Compound	Space group	System	Functional	Remark	Mean electron mass [m_e]	lab value
Ga$_{2}$SiO$_{5}$	Pnma, No. 62	at 3 GPa	PBEsol	-	0.35	-
C$_{2}$H$_{18}$CdN$_{2}$O$_{12}$S$_{2}$	P-1, No. 2	-	rVV10	-	0.81	-
CClN	I4mm	at 1.5 GPa	rVV10	doubtful: two programs disagree under rVV10	1.14	-
Ge$_{3}$STe$_{2}$	Cm, No. 8	-	r2SCAN+rVV10	-	0.20	-
C$_{34}$H$_{44}$	P-1, No. 2	at 1.5 GPa	HISS	doubtful	2.94	-
Ca2Ti2SnO8	C2/m	-	PBEsol	doubtful	2.08	-
lanthanum iodide	-	free-standing 2D crystal	EV93	doubtful	4.52	-
C$_{6}$H$_{3}$Br$_{3}$	C2/c, No. 15	-	HSE06+D3	doubtful	1.11	-
Na$_{2}$Ta$_{2}$Se$_{3}$S	P3m1, No. 156	+1% biaxial strain in the (0001) plane	GLLB-SC	-	0.58	-
LuZnF$_{5}$	C2/c, No. 15	-	r2SCAN	-	0.54	-
ZrNb$_{3}$O$_{6}$	R-3, No. 148	-	r2SCAN	doubtful	2.44	-
KNaSrCaI$_{6}$	R3, No. 146	-	PBEsol+D3(BJ)	-	0.31	-
Kr	Fm-3m	at 4 GPa	LDA+SOC	-	0.36	Kr (solid, Fm-3m) at ambient pressure: electron mass = 0.5 m_e (from Wannier series of methyl iodide impurity, impurity absorption spectra)
Yb2O2S	P-3m1	at 6 GPa	r2SCAN	-	0.64	-
SrLa$_{2}$SnO$_{6}$	R-3, No. 148	on the lattice of CaLa2SnO6	SCAN	-	0.62	-
AlBiO3	C2/m	+2% biaxial strain in the (001) plane	TASK	-	0.80	-
Sc$_{2}$S$_{2}$Se	Immm, No. 71	+4.5% shear strain between [001] and [100]	PBEsol	doubtful	0.42	-
Li$_{2}$CdSTe	P3m1, No. 156	+1.5% biaxial strain in the (0001) plane	LDA	-	0.15	-
Lu2ScAlO6	C2/m	+1.5% uniaxial strain along [010]	N12	-	0.61	-
K2NiF4-type strontium orthotitanate	-	+1.5% shear strain between [110] and [001]	SOGGA11	doubtful	0.67	-
Cs$_{3}$KPd$_{2}$H$_{4}$	Amm2, No. 38	-	r2SCAN	-	0.42	-
BaMgYTaO$_{6}$	F-43m, No. 216	-	r2SCAN	-	0.73	-
H$_{8}$N$_{2}$ClF	F-43m, No. 216	at 7.5 GPa	WC	-	0.43	-
YbAsO4	I41/amd	-1.5% uniaxial strain along [001]	MS0	-	0.42	-
nitrogen dioxide	P-1, No. 2	at 6 GPa	LDA	doubtful	1.90	-
Ca$_{2}$I$_{3}$Br	P-3m1, No. 164	-	HSE06	doubtful: two programs disagree under PBEsol	0.30	-
CrFCl$_{2}$	Immm, No. 71	-1% biaxial strain in the (001) plane	HSE06	doubtful: the k-points may have missed a band edge, or a crossing of bands	1.10	-
Zn$_{3}$In$_{2}$Se$_{6}$	R3, No. 146	+1.5% uniaxial strain along [11-20]	PBEsol	-	0.09	-
carbon diselenide	Pa-3, No. 205	at 1.5 GPa	mBJ	-	1.70	-
Ag$_{3}$VTe$_{4}$	P-43m, No. 215	-	PBEsol	doubtful	2.77	-
SbAlO$_{3}$	Cm, No. 8	-	r2SCAN+rVV10	-	0.41	-
Ba$_{2}$AlSbO$_{6}$	Fm-3m, No. 225	-	LDA	-	0.25	-